First-principles data

fluorinated (1̄11) face of monoclinic-phase HfO₂ carrying 18.3 fluorine atoms per square nanometer, surface Hf atom (bonded to 3 O and 4 F, and to Cl of the adsorbate; 1.8 Å below the adsorbate-free surface's top heavy atom) beside intact adsorbed HfCl4, coverage 0.76 per nm² by HSE06 ΔSCF on r2SCAN+rVV10 geometries (remark: its lab check passed, but had no case like this; the surface is metastable, as it has a lower form; partly dissociated, with a bond stretched by over 18%; its calibration, in a metal, may not carry over; a bond of the surface opens; less sure, as electrons probably drifted into a level that the hole pulls down; less sure for a transition metal in a compound) → binding energy E_b of the hafnium 4f7/2 level with respect to the vacuum level of the surface without adsorbates (calibrated to one measured line) 24.91 eV
(101) surface of α-cristobalite SiO₂ with a single-silanol density of 4.9 nm⁻², Hf atom (in C6H20HfN3O3Zr; bonded to 2 O and 3 N) of the adsorbed product of the step Zr-O-H* + Hf(NMe2)4 → Zr-O-Hf(NMe2)3* + HNMe2 (earlier: ZrCl4 binds at O-H and loses Cl as HCl, then H2O replaces the grafted group's Cl with OH, releasing HCl (three times)), coverage 0.61 per nm² by HSE06 ΔSCF on r2SCAN+rVV10 geometries (remark: its lab check passed, but had no case like this; its calibration, in a metal, may not carry over; the product may have lower forms; less sure for a transition metal in a compound) → binding energy E_b of the hafnium 4f7/2 level with respect to the vacuum level of the surface without adsorbates (calibrated to one measured line) 20.78 eV